We ran r²SCAN on InNaGe in P4/nmm and found that its formation energy is -0.16 eV/atom.
We ran r2SCAN+rVV10 on LaBN₂ in R3̄c and found that its formation energy is -1.60 eV/atom.
We ran r²SCAN on RuCu₂O₅ in P2₁/c and found that its formation energy is -0.81 eV/atom.
When CoCu₂GeS₄ in I4̄2m is calculated with r²SCAN, the formation energy is -0.46 eV/atom.
We ran r²SCAN on Lu2Zn2O5 in C2/c and found that its formation energy is -2.74 eV/atom.
When Mn₃MoNbP₅ in P2₁/m is calculated with r2SCAN+rVV10, the formation energy is -0.71 eV/atom.
When In₄B in C2/m is calculated with r²SCAN, the formation energy is 0.07 eV/atom.
When CsPO3 in P213 is calculated with r2SCAN0, the formation energy is -2.46 eV/atom. Measurements on CsPO3 (phase not stated) find a formation enthalpy of -296.7 kcal/mol (298 K).
When MoPt3P5 in Pca21 is calculated with r2SCAN+rVV10, the formation energy is -0.61 eV/atom.
We ran r²SCAN on cubic Laves phase Co₂Nb and found that its formation energy is -0.07 eV/atom. Experimentally, it has a formation enthalpy of -13.7 kcal/mol, or -0.198 eV/atom (298 K).
When Ba3Cu3Ge20 in Pm-3n is calculated with r²SCAN, the formation energy is -0.19 eV/atom.
We ran r2SCAN+rVV10 on Cu₂CSe₃ in P1 and found that its formation energy is -0.05 eV/atom.
We ran r²SCAN on C15 BiAu₂ (no spin) and found that its formation energy is 0.02 eV/atom.
When Ru₂Ni₂Ac₂PbBaO₁₂ in R3̄ is calculated with r²SCAN, the formation energy is -2.09 eV/atom.
We ran r2SCAN+U on TiInF₄ in Pna2₁ and found that its formation energy is -3.08 eV/atom.
We ran r²SCAN on ZrB3 in P6/mmm and found that its formation energy is -0.54 eV/atom.
When Al₃Co₂₂Y₅ in Cmmm is calculated with r²SCAN, the formation energy is -0.17 eV/atom.
When Al₄Zn₂CuPd₃Fe₂ in P3̄m1 is calculated with r²SCAN, the formation energy is -0.45 eV/atom.
We ran r²SCAN on Cs₂O in Fm3̄m and found that its formation energy is -1.04 eV/atom. When Cs2O (R-3m) is measured, the formation enthalpy is -82.7 kcal/mol (298 K).
We ran r²SCAN on SrNbVO6 in Pnc2 and found that its formation energy is -2.98 eV/atom.
We ran r2SCAN+U on Sc₂Ni₂O₅ in C2 and found that its formation energy is -2.61 eV/atom.
When Mo₈Ni₃N₁₂ in P3̄1m is calculated with r²SCAN, the formation energy is -0.46 eV/atom.
When Cr5B2As in I4/mcm is calculated with r²SCAN, the formation energy is -0.21 eV/atom.
We ran r2SCAN+U on Nb₂TiO₅ in Cc and found that its formation energy is -2.91 eV/atom.
When chalcopyrite InLiTe₂ is calculated with HSE, the formation energy is -0.77 eV/atom.
When PtS in R3̄m is calculated with r2SCAN+rVV10, the formation energy is -0.28 eV/atom. In the lab, PtS (cooperite (B17), P42/mmc) shows a formation enthalpy of -83.1 kJ/mol (298 K).
We ran r2SCAN+rVV10 on TiGeNbTe₄ in Cm and found that its formation energy is -0.39 eV/atom.
We ran r2SCAN+U on ScNi₂ErO₅ in P1̄ and found that its formation energy is -2.73 eV/atom.
We ran r2SCAN+U on Cu₂SiO₄ in P4₂/nnm and found that its formation energy is -1.70 eV/atom.
We ran GGA-PBEsol on Al₂AgFe₃B₃ in Cmcm and found that its formation energy is -0.38 eV/atom.
We ran r²SCAN on Ba4ScCrRu2O12 in P4/mmm and found that its formation energy is -2.57 eV/atom.
We ran r²SCAN on HfAuNaO₃ in C2/m and found that its formation energy is -2.33 eV/atom.